Q: What does LDA give for a neutral sulfur vacancy in Zn3STe2 [P6_3mc] (vs. pure elements, 36 atoms/cell) (remark: doubtful: it includes the strain energy of another functional's geometry)?
A: The ΔEf is 4.25 eV.